Calculated properties

Compound; Space group; Functional; B0 [GPa]
HfBa2KTe5; Cmcm; r²SCAN+rVV10; 28
NaC6; R-3m; r2SCAN; 127
La6Al6Sn36Sb11; P-3m1; r2SCAN; 47
V2HfPbO8; I-4; r²SCAN+U; 150
Al3Ga2LiO8; P4332; r2SCAN; 207
Li5GeP3; Imm2; r2SCAN; 44
Ni3Co2Ti4ScLi3Ge5; C2; r2SCAN; 142
Ba4Re6O19; I23; r2SCAN; 135
Fe15V4Ti4Si9; R3m; r2SCAN; 257
Mn2Si3; P-4c2; r2SCAN; 164
Ti2ZrMgN4; P4/mmm; r2SCAN; 255
cadmium peroxide (CdO2); Pnnm; LDA; 138